Computed values

crystal	space group	case	theory	remark	result	experimental value
TaNb3C4	P-6m2	+0.8% biaxial strain in the (0001) plane	DFT-PBE	-	direction-averaged in-plane stress σ_ip (positive for tension) 4.181 GPa	-
ordered Cd₀.₂₅Zn₀.₂₅Hg₀.₅Te	No. 111	-	DFT-PBEsol	-	lattice parameter along the a axis 6.407 Å; unit-cell edge length c 6.401 Å; volumetric mass density 6.885 g/cm³; average nearest-neighbour interatomic distance 2.714 Å; distance from cadmium to the closest atom in its first coordination shell 2.809 Å; maximum first-shell bond length around cadmium 2.809 Å	-
NiCoGe₂	No. 4	-	DFT-PBEsol	-	formation energy per atom -0.3 eV atom⁻¹	-
HfTaCN	No. 160	on the lattice of TaNbCN	DFT (LDA)	-	calculated band-gap energy 0.0 eV	-
t-hafnium(IV) oxide	-	-1.5% biaxial strain in the (110) plane	revPBE	-	calculated band-gap energy 4.6 eV	unstrained HfO2 (monoclinic, P21/c): band gap 5.8 eV
germanium monophosphide	-	freestanding sheet, +1.2% biaxial strain in its plane	GLLB-SC	doubtful	directionally averaged hole effective mass (harmonic mean) 0.393 m_0	-
CdSbS2Br	C2/m	-1.5% uniaxial strain along [100]	DFT-PBEsol	-	wavenumber of the lowest-lying optical phonon at the Brillouin zone centre (negative if imaginary) 36.05 1/cm; one-third of the trace of the high-frequency dielectric tensor 9.209; zero-frequency electronic refractive index (directional average) 3.035	-
fcc metallic silver	-	-	CHGNet 0.3.0 (machine-learned potential)	-	bulk modulus B_0 74 GPa	bulk modulus 105 GPa (adiabatic)